Calculated properties

When an O atom (bonded to 2 In, 1 Ga and 1 Zn; 3.52 Å from the defect) at interstitial H (charge +1; as a hydroxyl; nearest metals In at 2.5 Å, Zn at 2.5 Å, Zn at 2.8 Å, In at 2.9 Å and In at 3.0 Å) in a-InGaZnO (In:Ga:Zn = 3:2:1) is calculated with DFT-r2SCAN (remark: such values missed their lab check; a learned potential made the glass), the C_Q(¹⁷O) is 1.57 MHz and the ηQ is 0.74. We ran LAK on r²SCAN geometries on an O atom (bonded to 3 Ga; 2.91 Å from the defect) at an O vacancy holding one H (charge -1; as H on metal; the missing O was bonded to 3 Ga; nearest metals Ga at 1.5 Å, Ga at 1.5 Å, Ga at 1.8 Å, Ga at 3.3 Å and Ga at 3.5 Å) in amorphous Ga-Zn oxide (Ga:Zn = 5:1) (remark: such values missed their lab check; a learned potential made the glass; metals trap two of the electrons) and found that its C_Q(¹⁷O) is 6.16 MHz. When an O atom (bonded to 1 In and 3 Zn at 1.95 to 2.17 Å) in amorphous indium zinc oxide with an atomic In:Zn ratio of 1:1 (pristine, quenched model 6) is calculated with HSE06 on r²SCAN geometries (remark: such values missed their lab check; a learned potential made the glass), the C_Q(¹⁷O) is 2.89 MHz. When an O atom (bonded to 2 In and 1 Zn; 3.32 Å from the defect) at an O vacancy with one H 2.2 Å away (charge -1; as H on metal; the missing O was bonded to 2 In and 1 Zn; the metals nearest to the vacant site are In at 1.6 Å, Zn at 1.7 Å, In at 2.4 Å, Ga at 3.3 Å and In at 3.5 Å) in a-InGaZnO (In:Ga:Zn = 3:1:1) is calculated with LAK on r²SCAN geometries (remark: such values missed their lab check; a learned potential made the glass; it may ionize in a larger cell; metals trap two of the electrons, and in HSE06 such forms are almost never as stable as charge +1), the C_Q(¹⁷O) is 4.86 MHz. We ran HSE06 on r²SCAN geometries on an O atom (bonded to 3 In at 2.06 to 2.20 Å) in amorphous indium zinc oxide with an atomic In:Zn ratio of 5:1 (pristine, quenched model 3) (remark: such values missed their lab check; a learned potential made the glass) and found that its C_Q(¹⁷O) is 4.20 MHz. We ran DFT-r2SCAN on an O atom (bonded to 4 Zn; 2.89 Å from the defect) at interstitial H (charge -1; as H on metal; nearest metals Zn at 1.6 Å, Ga at 2.6 Å, Zn at 2.7 Å, Zn at 3.0 Å and Ga at 3.0 Å) in amorphous gallium zinc oxide with an atomic Ga:Zn ratio of 1:5 (remark: such values missed their lab check; a learned potential made the glass; usually not the lowest form at this charge; includes a lasting rearrangement of the glass) and found that its C_Q(¹⁷O) is -1.63 MHz and its ηQ is 0.83. We ran DFT-r2SCAN on an O atom (bonded to 3 In and 1 Zn at 2.03 to 2.35 Å) in a-InGaZnO (In:Ga:Zn = 5:1:6) (pristine, quenched model 7) (remark: such values missed their lab check; a learned potential made the glass) and found that its C_Q(¹⁷O) is -3.29 MHz and its ηQ is 0.56. When an O atom (bonded to 3 Ga; 2.82 Å from the defect) at an O vacancy holding two H (charge +2; as one H on metal and a hydroxyl; the missing O was bonded to 3 Ga; nearest metals Ga at 1.8 Å, Ga at 2.1 Å, Ga at 2.1 Å, Ga at 3.1 Å and Ga at 3.6 Å) in amorphous indium gallium oxide with an atomic In:Ga ratio of 1:5 is calculated with LAK on r²SCAN geometries (remark: such values missed their lab check; a learned potential made the glass), the C_Q(¹⁷O) is 5.33 MHz.